Calculated properties

The O(i)–Si(Hf) complex in monoclinic HfO2 in P2_1/c, monoclinic (charge +1, spin 1/2, about C1 symmetry, nucleus: O with 4 Hf at 2.12 to 2.24 Å, 3.58 Å from the atom with the most spin) was studied in r2SCAN on HSE06 geometries, where its ¹⁷O quadrupolar coupling constant CQ equals -0.77 MHz and its spin density integrated over the atom's Voronoi cell equals 0.022 electrons.
Within r2SCAN on HSE06 geometries, the H(i)–Mg(Si) complex in quartz (SiO2) in P3_221, trigonal (charge 0, spin 1/2, about C1 symmetry, nucleus: O with 2 Si at 1.61 Å, 2.62 Å from the atom with the most spin) is found to have a ¹⁷O quadrupolar coupling constant CQ of -4.96 MHz and a spin density integrated over the atom's Voronoi cell of 0.018 electrons.